{"formula": "CaLa8Co4", "sg": "C2/m, no. 12", "xc": "r2SCAN", "ħω_p [eV]": 2.10, "root mean square (RMS) electron velocity on the Fermi surface [×10⁵ m/s]": 2.66, "ρ·λ [×10⁻¹⁶ Ω m²]": 31.7, "lowest Drude plasma frequency [eV]": 1.69, "max. plasma freq. [eV]": 2.49, "resistivity scaling figure of merit ρλ for the best axis [×10⁻¹⁶ Ω m²]": 23.2}
{"formula": "Ba5Ca3", "sg": "P4/mmm", "xc": "r2SCAN", "ħω_p [eV]": 1.53, "root mean square (RMS) electron velocity on the Fermi surface [×10⁵ m/s]": 2.68, "ρ·λ [×10⁻¹⁶ Ω m²]": 62.6, "lowest Drude plasma frequency [eV]": 1.46, "max. plasma freq. [eV]": 1.65, "resistivity scaling figure of merit ρλ for the best axis [×10⁻¹⁶ Ω m²]": 56.8}
{"formula": "HfTa3Ga2", "sg": "Fmm2, no. 42", "xc": "r2SCAN", "ħω_p [eV]": 3.62, "root mean square (RMS) electron velocity on the Fermi surface [×10⁵ m/s]": 4.10, "ρ·λ [×10⁻¹⁶ Ω m²]": 16.5, "lowest Drude plasma frequency [eV]": 2.72, "max. plasma freq. [eV]": 4.90, "resistivity scaling figure of merit ρλ for the best axis [×10⁻¹⁶ Ω m²]": 9.43}
{"formula": "Sr3Zn2Ga4", "sg": "C2/m", "xc": "r2SCAN", "ħω_p [eV]": 3.59, "root mean square (RMS) electron velocity on the Fermi surface [×10⁵ m/s]": 4.60, "ρ·λ [×10⁻¹⁶ Ω m²]": 19.6, "lowest Drude plasma frequency [eV]": 2.64, "max. plasma freq. [eV]": 4.39, "resistivity scaling figure of merit ρλ for the best axis [×10⁻¹⁶ Ω m²]": 13.9}
{"formula": "Sc3Zr2S8", "sg": "C2/m, no. 12", "xc": "r2SCAN", "ħω_p [eV]": 1.65, "root mean square (RMS) electron velocity on the Fermi surface [×10⁵ m/s]": 3.24, "ρ·λ [×10⁻¹⁶ Ω m²]": 59.9, "lowest Drude plasma frequency [eV]": 0.96, "max. plasma freq. [eV]": 2.36, "resistivity scaling figure of merit ρλ for the best axis [×10⁻¹⁶ Ω m²]": 29.2}
{"formula": "Hf6Si2P", "sg": "P-62m", "xc": "r2SCAN", "ħω_p [eV]": 2.53, "root mean square (RMS) electron velocity on the Fermi surface [×10⁵ m/s]": 4.68, "ρ·λ [×10⁻¹⁶ Ω m²]": 37.0, "lowest Drude plasma frequency [eV]": 1.65, "max. plasma freq. [eV]": 3.71, "resistivity scaling figure of merit ρλ for the best axis [×10⁻¹⁶ Ω m²]": 17.5}
{"formula": "Ir2PdGa3", "sg": "P4/mmm", "xc": "r2SCAN", "ħω_p [eV]": 5.87, "root mean square (RMS) electron velocity on the Fermi surface [×10⁵ m/s]": 9.51, "ρ·λ [×10⁻¹⁶ Ω m²]": 13.9, "lowest Drude plasma frequency [eV]": 5.40, "max. plasma freq. [eV]": 6.71, "resistivity scaling figure of merit ρλ for the best axis [×10⁻¹⁶ Ω m²]": 11.2}
{"formula": "La3Ru2Zn9", "sg": "Immm", "xc": "r2SCAN", "ħω_p [eV]": 3.16, "root mean square (RMS) electron velocity on the Fermi surface [×10⁵ m/s]": 3.45, "ρ·λ [×10⁻¹⁶ Ω m²]": 18.9, "lowest Drude plasma frequency [eV]": 2.91, "max. plasma freq. [eV]": 3.50, "resistivity scaling figure of merit ρλ for the best axis [×10⁻¹⁶ Ω m²]": 15.2}